Computed values

Crystal & Symmetry & System & Theory & Remark & Average phonon-defect scattering rate at 1.5 THz due to the mass difference only [ns⁻¹] \\
\hline
indium gallium zinc oxide & R3m & Er$_\text{Ga}$, ordered cell, neutral defect density 1e20 cm⁻³ & r2SCAN + T-matrix and Boltzmann transport & this method missed its lab check; the real, disordered material conducts heat much less well & 1.4 \\